Task: estimate the PBE0-D3(BJ) result for the gas-phase reaction [InMe3]2 → 2 InMe3.
Answer: 298 K dissociation enthalpy 32.5 kJ/mol and reaction entropy at 298 K and 1 bar 177 J/(mol K)

Task: estimate the ωB97M(2)//PBE0-D3(BJ) result for the gas-phase reaction [InCl2(SMe)]2 → 2 InCl2(SMe) (remark: not checked against measurements).
Answer: 298 K dissociation enthalpy 177.6 kJ/mol

Task: estimate the ωB97M(2)//PBE0-D3(BJ) result for the gas-phase reaction [Y(SiMe3)3]2 → 2 Y(SiMe3)3 (remark: not checked against measurements).
Answer: 298 K dissociation enthalpy 380.7 kJ/mol

Task: estimate the r2SCAN-D4//PBE0-D3(BJ) result for the gas-phase reaction [WH5]2 → 2 WH5 (remark: not checked against measurements).
Answer: 298 K dissociation enthalpy 376.7 kJ/mol